Calculated properties

DFT (r2SCAN) gives Y3TcRu2 (P-3m1) a volume per atom of 19.8 Å³ per atom.
r²SCAN+rVV10 gives monoclinic HgSiSe3 (#4) a net spin moment of 0.00 Bohr magnetons per atom.
r²SCAN+rVV10 gives Na2Be3Al2F14 (P-1) a net spin moment of 0.00 Bohr magnetons per atom.
a calculation of effective masses (r²SCAN on HSE06+D3's structure, without spin-orbit coupling) predicts that orthorhombic NaMgSb (#62) has a ⟨mh*⟩ of 0.49 m₀, a m*_DOS,e of 1.57 m₀, a smallest principal value of the conduction-band effective mass tensor of 0.38 m₀, an effective electron mass mn* in the direction of largest mass of 0.70 m₀, a vertical energy gap from the conduction band edge to the next band up of 0.00 eV and a hole density-of-states effective mass of 1.01 m₀.
r²SCAN+rVV10 gives monoclinic SbAsO3 (#14) (remark: without LO-TO splitting) a highest phonon wavenumber at q = 0 (without LO–TO splitting) of 878 1/cm.
DFT (r2SCAN) gives tetragonal ordered LuOI0.5Br0.5 (#129) a smallest splitting between the lowest and next conduction bands near the conduction band minimum of 0.00 eV, a minimum splitting between the top two valence bands near the VBM of 0.00 eV and an average in-plane hole effective mass (r2SCAN) of 0.46 m₀.
DFT (r2SCAN) gives orthorhombic Re2O5(OH) (#38) a volume per atom of 11.9 Å³ per atom.
r²SCAN+rVV10 predicts that SrMn2P2 (P-3m1) has a m*_DOS,e of 2.34 m₀, a smallest principal value of the conduction-band effective mass tensor of 0.87 m₀, an effective electron mass mn* in the direction of largest mass of 0.88 m₀, a vertical energy gap from the conduction band edge to the next band up of 1.23 eV, a hole density-of-states effective mass of 0.97 m₀ and an effective hole mass mh* along the direction of smallest mass of 0.37 m₀.
DFT (r2SCAN) gives tetragonal thallium tetrachloroaluminate (#88) a formation enthalpy of -1.66 eV per atom.
DFT (r2SCAN) predicts that ScNiC2 (P4/nmm) has a net spin moment of 0.00 Bohr magnetons per atom.
DFT (r2SCAN) predicts that orthorhombic NbBe (#63) has a D_calc of 6.36 g/cm³, an energy relative to competing phases of 36 meV/atom, a cohesive energy of 5.26 eV per atom and a DOS at the Fermi level of 0.77 per eV per atom.
hybrid DFT (HSE06) gives monoclinic ordered In0.5Ga0.5S (#8) a calculated electronic band gap of 2.55 eV.
vdW-DF3-opt2 gives rhombohedral Pb2TeI2 (#166) a net spin moment of 0.00 Bohr magnetons per atom.
r²SCAN+rVV10 predicts that monoclinic PdTeO3 (#12) has a D_calc of 6.17 g/cm³, an energy relative to competing phases of 98 meV/atom and a cohesive energy of 3.92 eV per atom.
DFT (r2SCAN) predicts that hexagonal La2ZnGaI (#187) has a formation enthalpy of -0.96 eV per atom.
DFT (r2SCAN) predicts that monoclinic SrOs2O6 (#12) has a D_calc of 7.64 g/cm³ and a cohesive energy of 5.56 eV per atom.
DFT (r2SCAN) gives orthorhombic PbSnI4 (#26) a m*_DOS,e of 0.47 m₀, a smallest principal value of the conduction-band effective mass tensor of 0.28 m₀, an effective electron mass mn* in the direction of largest mass of 1.67 m₀, a vertical energy gap from the conduction band edge to the next band up of 0.22 eV, a hole density-of-states effective mass of 1.13 m₀ and an effective hole mass mh* along the direction of smallest mass of 0.76 m₀.
DFT (r2SCAN) gives cubic Rb3TeF (#221) a D_calc of 3.97 g/cm³, an energy relative to competing phases of -40 meV/atom and a cohesive energy of 2.99 eV per atom.
DFT (r2SCAN) predicts that KIO3 (R3c) has a formation enthalpy of -0.99 eV per atom. In experiments on KIO3 (P1), the formation enthalpy is -501.4 kJ/mol (298 K).
an optimally tuned hybrid with spin-orbit coupling predicts that orthorhombic TlSnBrF2 (#46) has a calculated electronic band gap of 4.07 eV.
r²SCAN+rVV10 with independent particles and r²SCAN+rVV10's gap predicts that rhombohedral ordered Cd0.5Zn0.5Se (#160) has a high-frequency dielectric constant ε∞ in the independent-particle approximation of 6.78 and a variation of the optical absorption onset with polarisation of 0.18 eV.
DFT (r2SCAN) gives cubic KTl2AlF6 (#225) a D_calc of 6.03 g/cm³, an energy relative to competing phases of -10 meV/atom and a cohesive energy of 4.36 eV per atom.
DFT (r2SCAN) gives trigonal LaTiSbO6 (#149) a calculated minimum vertical gap between the valence and conduction bands of 3.59 eV.
DFT (PBEsol) gives trigonal CaZrTa2N4 (#164) (wavelength: 633, thickness: 10) a solar absorptivity of a planar surface of 51 %, a T_vis (10 nm film) of 25 % and a width of the spectral range with hyperbolic behavior of 0.00 eV.
r²SCAN with independent particles and HSE06's gap, at long wavelengths gives CaNH (R3m) (gap: HSE06, wavelength: 589, thickness: 500) a zero-frequency IPA refractive index n(0) of 2.02 and a long-wavelength birefringence in the independent-particle approximation of 0.068.
r²SCAN+D4 gives β-Cu2HgI4 (I-42m) an effective mass of electrons of 0.29 m₀.
DFT (PBEsol) predicts that ThNiGeSi (Cmcm) has a net spin moment of 0.00 Bohr magnetons per atom.
DFT (r2SCAN) gives TiCoP (Pnma) an rms Fermi velocity of 1.85 10⁵ m/s.
DFT (r2SCAN) predicts that Na6As2S7 (R3) (remark: without LO-TO splitting) has a highest phonon wavenumber at q = 0 (without LO–TO splitting) of 433 1/cm.
DFT (r2SCAN) gives rhombohedral CsN3S3 (#160) a formation enthalpy of 0.14 eV per atom.
DFT (r2SCAN) predicts that monoclinic LaTiBO5 (#14) (no spin) has a volume per atom of 11.9 Å³ per atom.
r²SCAN+rVV10 gives orthorhombic ordered Sr0.5Ca0.5TiO3 (#26) a D_calc of 4.61 g/cm³, an energy relative to competing phases of 14 meV/atom and a cohesive energy of 6.61 eV per atom.